Calculated properties

compound, case, method, smallest Ni-Ni separation within the cluster [Å], shortest adsorbate–O(surface) distance [Å], net Bader charge of the cluster [e], Hirshfeld-partitioned net spin moment on the supported cluster [μB], adhesion energy from a single-point free-cluster reference at the supported geometry (positive if bound) [eV]
adsorbed 3-atom Ni cluster on hydroxylated monoclinic-phase HfO₂(1̄11) carrying 2.3 terminal and 2.3 bridging OH per nm², lowest heaped or upright form, r²SCAN+rVV10, 2.17, 1.87, 0.16, 2.1, 4.05